Computed values

[rev-vdW-DF2] hydroxyl-terminated hexagonal La2O3(0001) with a surface OH density of 10.0 nm⁻², band of the O-H stretch of hydrogen-bonded OH bonded to three La (one mode per cell) at the reacting site after the step O-H* + O-HfCl3* → (O)2HfCl2* + HCl (earlier: HfCl4 binds at O-H and loses Cl as HCl), 1.2 nm² per periodic cell (remark: not checked against measurements; one of several forms of this termination; the product may have lower forms): IR intensity per cell with the field normal to the surface = 60 km/mol
[PBEsol on r²SCAN geometries] Pt interstitial in a-Ir45Ta55, starting positions at the largest voids, after relaxation, mean over sites (remark: the same calculation in r2SCAN missed its lab check; a learned potential made the glass; single hops understate the barrier to diffusion): smallest single-jump activation barrier = 1.41 eV
[r²SCAN on PBEsol geometries] tungsten [Im-3m, #229], Pd randomly substituted for W, 12.0 defects per 100 lattice sites: DOS at EF = 0.59 states/(eV atom)
[r2SCAN] barium fluoride [Fm-3m, #225], C1 fluorite lattice, fully relaxed shear along [110] on the (001) plane: length of the most stretched F–F bond at 17.5% shear strain = 3.275 Å, length of the most stretched F–F bond at 21% shear strain = 3.363 Å
[r2SCAN] an extra N atom in amorphous Ru37Ta37N26, mean over cells, most stable site half filled in equilibrium with ideal N2 gas (remark: not checked against measurements; a learned potential made the glass): log₁₀(P_gas/1 bar) at T = 25 °C = -34.0, log₁₀(P_gas/1 bar) at T = 100 °C = -25.3, log₁₀(P_gas/1 bar) at T = 400 °C = -10.0
[r²SCAN with semicore states] amorphous ternary oxide containing gallium and zinc in a mole ratio of 1 to 2, Ga atom (bonded to 4 O at 1.80 to 1.88 Å) (the highest in coupling of 3 such), undefected host, quenched structure no. 4 (remark: such values missed their lab check; a learned potential made the glass): ⁷¹Ga quadrupolar coupling constant C_Q = 19.8 MHz
[r²SCAN-D4//rev-vdW-DF2] solid Pd(C8H5F3NO)2 (C8H5F3NO has SMILES [O-]C(=Cc1ccccn1)C(F)(F)F), molecular solid, P-1, 2 f.u. per primitive cell (remark: the same calculation in rev-vdW-DF2 missed its lab check on differences between like compounds; melting and decomposition are ignored; this method overstates metal-organics' vapor pressures, on average over tenfold; a very soft mode may overstate the entropy and pressure): vapour pressure at 25 °C expressed as log₁₀(p/Pa) = -6.8, vapour pressure at 150 °C expressed as log₁₀(p/Pa) = 0.5, vapour pressure at 200 °C expressed as log₁₀(p/Pa) = 2.4, vapour pressure at 250 °C expressed as log₁₀(p/Pa) = 3.9, temperature for a sublimation pressure of 1 Torr = 465 K
[RPBE//r²SCAN+rVV10] amorphous GaF3 model, reaction Ga* + 3 F* + HCOOH(g) → Ga vacancy + GaF2(HCOO)(g) + HF(g) at a top Ga atom (originally bonded to 5 F), 1.39 nm² slab cell (remark: r2SCAN+rVV10 missed its lab check on which materials etch; one site of one small amorphous model): total reaction energy per atom removed = 1.43 eV
[PBEsol] solute Ti at the coherent Rh(111)/Ru(0001) heterointerface, solute coverage 1 atom per 0.75 nm², 1:1 coincidence cell, 0° rotation, Ru strained -0.6% and -0.6% (remark: the same calculation in r2SCAN missed its lab check; an idealized interface, with no sites tried inside the Ru; the conductor would break within itself first): Rice-Wang change in work of separation per solute atom, solute on the Rh fracture surface (negative if embrittling) = -0.52 eV
[LAK with a full core hole on r²SCAN geometries] amorphous Ga-Zn oxide (Ga:Zn = 2:1), O atom (neighbours Ga at 1.87 Å (which has 4 O), Ga at 1.89 Å (4 O), Zn at 1.99 Å (4 O)), defect-free, quenched sample 8, 1 eV broadening, energy scale calibrated to ZnO's measured peak (remark: not checked against measurements; a learned potential made the glass): O K-edge absorption intensity at the top of peak 1 of 2 (as a cross section) = 1.30 Mb, O K-edge XAS peak cross-section (peak 2 of 2) = 0.54 Mb
[ωB97M-V/SMD//B3LYP-D4] Si-Si bond oxidation in an aqueous medium with HO2⁻ as the oxidant (silicon represented by a SiH2(SiH3)-SiH3 cluster), 1 explicit waters beyond the reactants, c(etchant) = 1 mol/L, multistep oxidation (remark: this method missed its lab check; with so few waters the barrier may be far off): Gibbs free energy of activation ΔG‡ at 25 °C for the greatest climb from the reactants or any previously reached minimum = 36.5 kJ/mol, log10 of the per-bond transition state theory rate in s⁻¹ at 25 °C in 1 M etchant = 6.4, log k2 (Eyring, per bond, k2 in M⁻¹ s⁻¹, 25 °C, infinite dilution) = 6.4
[LAK ΔSCF on r²SCAN geometries] amorphous Ga-Zn oxide (Ga:Zn = 1:1), Zn atom (neighbours O at 1.95, 2.00 and 2.00 Å; H at 1.73 Å; nearest metal Ga at 2.93 Å; 1.73 Å from the defect) at an O vacancy holding one H (charge +1; as H on metal; the missing O was bonded to 1 Ga and 3 Zn; nearest metals Zn at 1.7 Å, Zn at 2.0 Å, Ga at 2.1 Å, Zn at 2.9 Å and Ga at 3.4 Å) (remark: not checked against measurements; a learned potential made the glass; without the cell's charged background, about 0.2 eV higher per unit of positive charge): Zn 2p core-level binding energy shift relative to the Zn average in the defect-free film = 0.36 eV
[harmonic transition-state theory on rev-vdW-DF2] the reaction (CH3)2NNH2* → N(CH3)2* + NH2* on Ru(0001) precovered with 5.9 Cl per nm², 1.02 nm² cell (remark: this method missed its lab check on clean surfaces' barriers; any barrier to entering the layer is left out; may be too fast, as any rise to the separated fragments isn't counted): log10 of the probability of reaction per impinging gas molecule at 300 °C, provided the layer does not block it = 0.0
[TASK] interstitial-type In defect near the boundary of non-crystalline Al2O3 on non-crystalline InGaZn4O7, 4.5 Å into the amorphous Al2O3 from interface 2, bonded to 6 O at charge +3, bonded to 1 Al + 1 O at charge +1 (remark: one site in one model; shallow levels aren't counted): stable charge q between the valence and conduction band edges of a-InGaZn4O7 = 3 e
[ωB97M-V/SMD//B3LYP-D4] Si–C bond cleavage in the SiC or SiCO cluster model SiF3-CH2SiH3 by H3PO4 in aqueous solution, with 3 extra explicit water molecules and 1 M etchant, via an associative route (remark: this method missed its lab check): reactant complex (RC) electronic energy relative to infinitely separated reactants = -29.0 kJ/mol, electronic energy of the first transition state relative to the separated reactants (2 Si-O bonds form) = 10.2 kJ/mol, relative electronic energy of the adduct intermediate (separated reactants set to zero) = -19.1 kJ/mol, electronic energy of the second transition state (Si–C bond breaking with hydrogen transfer) with respect to the isolated reactants = 85.4 kJ/mol, E_elec(PC) rel. to isolated reactants = -113.8 kJ/mol
[PBE0-D3(BJ)/SMD//B3LYP-D4] wet-etch step in which aqueous HF breaks the Ge-O bond of GeH2(GeH3)-OH (a cluster representing germanium), with 3 extra explicit water molecules and 1 M etchant, via an associative route (remark: this method missed its lab check; no saddle was found, so a constrained structure stands in for it): Gibbs free energy of TS2 (Ge–O bond cleavage) relative to the separated reactants at 25 °C = 18.0 kJ/mol
[LDA] aluminum-doped Hf0.25Zr0.75O2, monoclinic P21/c polymorph, 12.5% cation-site substitution, 3.12% of O sites vacant as compensation, fully relaxed Zr21Hf7Al4O62 supercell, one special quasi-random structure: average clamped static dielectric constant = 18.6, smallest principal value of εr^S (static) = 15.5, intermediate principal static dielectric constant at constant strain = 19.7, largest eigenvalue of the static dielectric tensor at fixed strain = 20.6
[r²SCAN on HSE06 geometries] β-gallium(III) oxide [C2/m, #12], O–Ti complex (O_i–Ti_Ga), charge 0, spin 1/2, on the Ga site with 6 O at a mean 2.00 Å, about C1 symmetry, nucleus: Ga with 5 O at 1.85 to 2.01 Å, 2.01 Å from the atom with the most spin (remark: this charge is never the stable one): ⁶⁹Ga quadrupole coupling constant = 20.9 MHz, integrated spin magnetization in the atom's Voronoi volume = -0.009 electrons
[DD-PBE0] oxygen interstitial defect in amorphous In-Ga-Zn oxide of metal composition In:Ga:Zn = 5:1:3, where the defect of charge 0 is a peroxide species, first O coordinated to Zn at 1.97 Å and In at 2.35 Å, second to In at 2.11 and 2.16 Å (remark: a learned potential made the glass; not checked against measurements, and a related check on crystals missed; a single hole may be bound too weakly; one site in one model): effective correlation energy U = -0.63 eV
[r²SCAN+rVV10 on rescaled rev-vdW-DF2 geometries] subsurface F_i at the Si-terminated C49-TiSi2(021) surface, axes a < c < b, 1.2 F atoms/nm², most stable site up to 2.37 Å deep (remark: the same calculation in rev-vdW-DF2 missed its lab check on pure metals; the real surface would probably be partly covered by its own adatoms; a host atom moved far off its site; metastable, as a structure with a displaced host atom lies lower): F absorption energy relative to gas-phase HF − ½ H2 (negative = exothermic) = 1.66 eV, energy relative to adsorbed F = 3.07 eV
[transition-state theory with Eckart tunneling on PBE0-D3(BJ)//ωB97X-D3(BJ)] gas-phase reaction CoCp2 + SiCl(OSiH3)3 → CoCpCl + Si(OSiH3)3(cyclo[CHCHCHCHCH]), second reactant: a molecular model of a chloride; surface modeled: silica (remark: not checked against measurements; needs a change of spin, so may be far slower; another path, which needs no crossing of spins, may set the rate): log10 of the second-order rate constant (cm^3 molecule^-1 s^-1) for the S = 3/2 pathway at 100 °C in the infinite-pressure limit = -32.9, log10 of the second-order rate constant (cm^3 molecule^-1 s^-1) for the S = 3/2 pathway at 200 °C in the infinite-pressure limit = -29.3, log10 of the second-order rate constant (cm^3 molecule^-1 s^-1) for the S = 3/2 pathway at 300 °C in the infinite-pressure limit = -27.0, log10 of the second-order rate constant (cm^3 molecule^-1 s^-1) for the S = 3/2 pathway at 400 °C in the infinite-pressure limit = -25.3
[HSE06] monoclinic hafnia, Ni interstitial (Ni_i), μ_tot(q = +2) = 0 μB, μ_tot(q = +1) = 1 μB (remark: a lower electronic state was found; the host also self-traps holes; such values missed their lab check): full width at half maximum of the emission band at 0 K for hole capture at charge +1 = 0.61 eV
[r²SCAN+rVV10] a shorted capacitor of polar (Pca21) HfO2 (001) between RhAl(110) electrodes, 8 cation planes thick, CsCl-type RhAl strained to fit the film, abrupt single-domain model, polarization counted from cubic fluorite, polarized from bottom to top, with one O moved from the film's outermost layer into the electrode at the top interface, one per 79 Å², neutral cell, planes counted from the interface that the polarization points away from (remark: not checked against measurements; an electrode reconstructed): out-of-plane polar offset Δz(cation–anion) at cation plane 2 = 0.29 Å, out-of-plane polar offset Δz(cation–anion) at cation plane 3 = 0.30 Å, out-of-plane polar offset Δz(cation–anion) at cation plane 4 = 0.31 Å, out-of-plane polar offset Δz(cation–anion) at cation plane 5 = 0.31 Å, out-of-plane polar offset Δz(cation–anion) at cation plane 6 = 0.32 Å, out-of-plane polar offset Δz(cation–anion) at cation plane 7 = 0.32 Å
[r2SCAN] tetragonal STO [I4/mcm, #140], Ti monovacancy (V_Ti), μ_tot(q = 0) = 0 μB, μ_tot(q = -1) = 1 μB, q = 0 in a metastable atomic configuration (remark: a lower electronic state was found; one charge is never the lowest (negative U); one charge would lose its carrier to a band; depends on the cell's size; may include a distortion of the host itself; such values missed their lab check): E_rel (q = 0, from the q = -1 geometry) = 0.43 eV, Huang–Rhys factor S for relaxation in charge state 0 from the geometry of charge state -1 = 12, ħΩ (charge 0, 0/-1 configuration coordinate) = 13 meV, E_rel (q = -1, from the q = 0 geometry) = 0.56 eV, Huang–Rhys factor S for relaxation in charge state -1 from the geometry of charge state 0 = 18, ħΩ (charge -1, 0/-1 configuration coordinate) = 18 meV
[RPBE] LuAl3 [Pm-3m, #221], vacancy–N complex (V_Lu–N_i) (remark: not checked against measurements): defect formation energy relative to the lowest-energy N site at the Al-rich limit where a native defect becomes spontaneous = 0.00 eV, defect formation energy relative to the lowest-energy N site at the Lu-rich limit where a native defect becomes spontaneous = 2.31 eV, formation energy relative to the most stable N site, at the midpoint of the chemical potential range = 1.03 eV
[r²SCAN+rVV10] amorphous GeSe2, reaction Ge-Se + H2O → Ge-OH + H-Se of one molecule with one Ge-Se bond, at one 2.41 Å bond picked for a low transition state, with the attacked Ge bonded to 4 Se, and the leaving Se to 2 Ge at an angle of 108° to the bond, with the molecule beside it, before it reacts (remark: a learned potential made the glass): Ge–Se distance for the scissile bond (attacked to departing atom) = 2.42 Å, Ge–O distance (attacked atom to the molecule's O) = 3.55 Å, r(O_mol···H_transferred) = 0.97 Å, d(Se_leaving–H_transferred) = 2.77 Å
[RPBE//rev-vdW-DF2] reaction HfCpCl3* → Hf(cyclo[CCHCHCHCH])Cl3* + H* on Hf/N-terminated HfN(100): intrinsic activation energy of the surface step, from the adsorbed reactant = 1.08 eV, apparent activation energy relative to the gas-phase reactant = -0.35 eV
[HSE06-D3(BJ)//r²SCAN+rVV10] 4H-SiC(000-1) surface covered with H atoms, reaction NH2(g) + H* → NH3(g) (abstraction by a radical) at a surface C atom, A_cell = 0.98 nm² (remark: not checked against measurements): adsorption energy E_ads of the reactant (negative = exothermic) = -0.16 eV, energy of the separated products relative to the separated reactants = -0.39 eV, net energy change for adsorption plus surface reaction, starting from separated reactants and excluding product desorption = -0.63 eV, energy required to desorb the gaseous product = 0.24 eV
[r2SCAN] diffusion of the Si self-interstitial along the coincidence interface of tetragonal MoSi2(110) with Si-terminated 3C-SiC(111), matched at 4:9 surface cells, rotated by 0.1°, SiC strained by -2% and -2.3% (remark: this method missed its lab check; an idealized interface): energy change on moving the defect from bulk MoSi2 to the boundary (negative if energetically favourable) = -2.67 eV
[HSE06 on r²SCAN geometries] amorphous InGaZnO4 of low density (4.75 g/cm³), O atom (bonded to 1 In and 2 Ga; 3.52 Å from the defect) at an O vacancy with one H 4.3 Å away (charge +1; as H on metal; the missing O was bonded to 2 In and 1 Ga; the metals nearest to the vacant site are Ga at 1.9 Å, In at 2.4 Å, In at 2.9 Å, Zn at 3.3 Å and Zn at 4.0 Å) (remark: such values missed their lab check; a learned potential made the glass): NQCC C_Q for ¹⁷O = 5.31 MHz
[r2SCAN] amorphous In-Ga-Zn oxide (In:Ga:Zn = 1:3:6), O atom (bonded to 2 Ga and 2 Zn; 2.84 Å from the defect) at interstitial H (charge -1; as a hydroxyl; nearest metals Zn at 2.4 Å, Ga at 2.4 Å, Ga at 2.6 Å, Ga at 2.8 Å and Zn at 3.1 Å) (remark: such values missed their lab check; a learned potential made the glass; metals trap two of the electrons, and in HSE06 such forms are almost never as stable as charge +1): NQCC C_Q for ¹⁷O = -1.92 MHz, EFG tensor asymmetry = 0.55
[r²SCAN+rVV10//rev-vdW-DF2] the reaction Ir(acac)(CO)2* + O* → Ir(CH3C(O)CHC(CH2)O)(CO)2* + OH* on Ir(100), acac: acetylacetonate (remark: the same calculation in rev-vdW-DF2 missed its lab check; no saddle was found on the path): E_max(proposed path) − ΣE(separately adsorbed reactants) = 0.72 eV